Task: estimate the DFT-r2SCAN result for GaVO4 in C2/m.
Answer: density 4.50 g/cm³, energy above competing phases 46 meV/atom and cohesive energy 5.44 eV/atom